{"formula": "B7P2As3Sb2", "sg": "R3m", "case": "Ge(P) (site 1 of 2), sublattice concentration 1/6", "xc": "optB86b-vdW", "theoretical maximum bandgap in the neighbourhood of the Fermi energy [eV]": 0.596, "theoretical HOMO-LUMO energy gap ΔEHL [eV]": 0.000}
{"formula": "YMn2GeSi", "case": "(100) film, about 8 Å thick, with Re for the outermost Mn", "xc": "DFT (PBEsol)", "density of electronic states g(E) within roughly 0.2 eV on either side of the Fermi level [states/eV per atom]": 0.834}
{"formula": "ZrTaCo4 intermetallic", "sg": "F-43m", "case": "v(Zr)^×, 24 atoms/cell", "xc": "r2SCAN meta-GGA", "average displacement of first-nearest-neighbor atoms away from the defect site [Å]": -0.103, "max. displacement of host atoms [Å]": 0.391}
{"formula": "barium tin telluride Ba2SnTe3", "sg": "P-3m1", "case": "(11-20) facet, 11.9 Å thick layer", "xc": "HSE06 hybrid DFT", "surface energy γ [J m-2]": 0.4}
{"formula": "MgTi2Ir2 intermetallic", "sg": "P4/mbm", "case": "(100) facet, 11.1 Å thick layer", "xc": "BEEF-vdW", "density of electronic states g(E) within roughly 0.2 eV on either side of the Fermi level [states/eV per atom]": 0.880}
{"formula": "Hf4Nb2TiC7", "sg": "Imm2", "case": "neutral C vacancy (site 6 of 7), 28-atom cell, from the pure elements", "xc": "DFT (PBEsol)", "E_form [eV]": 0.6}
{"formula": "vanadium sulfide V3S4", "sg": "P63/m", "case": "Br(S) (4-fold site), x_Br = 12.5%", "xc": "DFT (PBEsol)", "density of electronic states g(E) within roughly 0.4 eV on either side of the Fermi level [states/eV per atom]": 0.555}
{"formula": "yttrium lutetium oxide Y6Lu2O", "sg": "Fm-3m", "xc": "r2SCAN meta-GGA", "density of electronic states g(E) within roughly 0.4 eV on either side of the Fermi level [states/eV per atom]": 1.249}
{"formula": "CrIr2Rh", "sg": "Ama2", "xc": "r²SCAN+rVV10", "density of electronic states g(E) within roughly 0.2 eV on either side of the Fermi level [states/eV per atom]": 0.892, "spin polarization near the Fermi level [%]": 25.30, "largest local spin magnetic moment μ_spin [μ_B]": 2.449}
{"formula": "chalcopyrite ZnGeSb2", "sg": "I-42d", "case": "Sn(Sb), sublattice concentration 1/16", "xc": "r2SCAN meta-GGA", "unit-cell parameter a [Å]": 6.104, "c-axis lattice parameter [Å]": 12.21, "mean dopant–neighbour distance over the 4 closest atoms [Å]": 2.632, "change in cell volume per atom [%]": -0.088}
{"formula": "lanthanum manganese aluminum sulfide La3MnAlS7", "sg": "P63", "case": "Y(La), sublattice concentration 1/6", "xc": "r²SCAN+rVV10", "remark": "not the ground state", "theoretical maximum bandgap in the neighbourhood of the Fermi energy [eV]": 1.418, "theoretical HOMO-LUMO energy gap ΔEHL [eV]": 1.418}
{"formula": "niobium tungsten telluride NbWTe4", "sg": "P-3m1", "case": "Bi(W), sublattice concentration 1/6", "xc": "r²SCAN+rVV10+SOC", "density of electronic states g(E) within roughly 0.4 eV on either side of the Fermi level [states/eV per atom]": 0.556}
{"formula": "Ti5MoRu4 intermetallic", "sg": "P4/mmm", "case": "(110) facet, 8.6 Å thick layer", "xc": "r2SCAN meta-GGA", "average nearest-neighbor distance [Å]": 2.590, "film thickness measured between the outermost atomic centers [Å]": 6.758, "minimum nearest-neighbour distance [Å]": 2.523}
{"formula": "calcium lanthanum indium selenide Ca2LaInSe4", "sg": "P2/m", "xc": "SCAN", "formation enthalpy [eV/atom]": -1.8}
{"formula": "Sc3Ir2Co intermetallic", "sg": "P-3m1", "case": "v(Ir)^× (site 2 of 3), 36 atoms/cell", "xc": "r²SCAN+rVV10", "density of electronic states g(E) within roughly 0.4 eV on either side of the Fermi level [states/eV per atom]": 0.433, "spin polarization near the Fermi level [%]": -4.63, "M_tot per cell [μ_B]": 2.921, "largest local spin magnetic moment μ_spin [μ_B]": 1.358}
{"formula": "KGeVCl6", "sg": "P312", "xc": "r²SCAN+rVV10", "net magnetic moment μ [Bohr magnetons per atom]": 0.2}
{"formula": "La2GaAl5 intermetallic", "sg": "Amm2", "case": "Pb(Ga), sublattice concentration 1/4", "xc": "vdW-DF3-opt2", "density of electronic states g(E) within roughly 0.4 eV on either side of the Fermi level [states/eV per atom]": 0.332}
{"formula": "Ba3Mg2In7 intermetallic", "sg": "C2/m", "case": "v(In)^× (6-fold site), 36-site supercell, all Δμ = 0 relative to the elemental phases", "xc": "r²SCAN+SOC", "remark": "doubtful: it includes the strain energy of another functional's geometry", "E_form [eV]": 1.2}
{"formula": "calcium zinc germanide CaZn4Ge3", "sg": "P4/mmm", "case": "O(i)^×, 32 atoms/cell", "xc": "HSEsol", "remark": "doubtful", "density of electronic states g(E) within roughly 0.4 eV on either side of the Fermi level [states/eV per atom]": 0.165}
{"formula": "niobium molybdenum tin sulfide NbMoSn2S8", "sg": "Pmm2", "case": "Ga(Sn) (site 2 of 2), sublattice concentration 1/4", "xc": "r²SCAN+rVV10", "substitution energy E_sub [eV]": 0.4}
{"formula": "TaWGe2Si2", "sg": "P4/mmm", "case": "(110) surface, 4.6 Å film", "xc": "r2SCAN meta-GGA", "average nearest-neighbor distance [Å]": 2.564, "film thickness measured between the outermost atomic centers [Å]": 2.810, "minimum nearest-neighbour distance [Å]": 2.518}
{"formula": "Hf2AsP", "sg": "R3m", "case": "neutral C interstitial, 52-atom cell, from the pure elements", "xc": "r2SCAN meta-GGA", "E_form [eV]": 2.8}
{"formula": "NbW2Mo8 intermetallic", "sg": "C2/m", "case": "(110) facet, 8.3 Å thick layer", "xc": "HSE06 hybrid DFT", "density of electronic states g(E) within roughly 0.2 eV on either side of the Fermi level [states/eV per atom]": 0.646}
{"formula": "Co2AlSi2", "sg": "P-3m1", "case": "Cu substituting for Co, 1 in 12", "xc": "DFT (PBEsol)", "density of electronic states g(E) within roughly 0.4 eV on either side of the Fermi level [states/eV per atom]": 0.277}
{"formula": "Co2Ni", "sg": "I4/mmm", "xc": "r2SCAN meta-GGA", "net magnetic moment μ [Bohr magnetons per atom]": 1.5}
{"formula": "Ir3ZnGa2 intermetallic", "sg": "P4/mmm", "xc": "DFT (PBEsol)", "density of electronic states g(E) within roughly 0.4 eV on either side of the Fermi level [states/eV per atom]": 0.207}
{"formula": "Zr3Fe2Rh intermetallic", "sg": "P4/mmm", "case": "v(Rh)^×, 24 atoms/cell", "xc": "DFT (PBEsol)", "density of electronic states g(E) within roughly 0.4 eV on either side of the Fermi level [states/eV per atom]": 0.729, "spin polarization near the Fermi level [%]": 19.38, "M_tot per cell [μ_B]": 2.598, "largest local spin magnetic moment μ_spin [μ_B]": 0.720}
{"formula": "VIr2Zn intermetallic", "sg": "P4/mmm", "xc": "DFT (PBEsol)", "remark": "without LO-TO splitting", "highest phonon wavenumber at q = 0 (without LO–TO splitting) [1/cm]": 293}
{"formula": "Zn2GaPN4", "sg": "I-4", "xc": "r2SCAN meta-GGA", "directional harmonic mean hole mass ⟨1/mh*⟩⁻¹ [m_e]": 1.009, "Voigt–Reuss–Hill shear modulus [GPa]": 110.0, "modulus of elasticity (Hill average) [GPa]": 278.9, "elastic modulus C11 [GPa]": 298.1, "elastic modulus C12 [GPa]": 140.8}
{"formula": "NbSe2Cl2", "sg": "P-1", "case": "sheet, 2 layers", "xc": "PET-OMat-S+D3(BJ) (machine-learned potential)", "cleavage energy Ecl [J m-2]": 0.3}
{"formula": "Fe3PtNi3", "sg": "I4mm", "case": "(100) surface, 5.1 Å film", "xc": "HSE06 hybrid DFT", "largest local spin magnetic moment μ_spin [μ_B]": 3.516}
{"formula": "Sn2GeSi3N8", "sg": "R3m", "case": "neutral Si vacancy, 28-atom cell", "xc": "DD-r²SCANH", "M_tot per cell [μ_B]": 4, "largest local spin magnetic moment μ_spin [μ_B]": 0.621}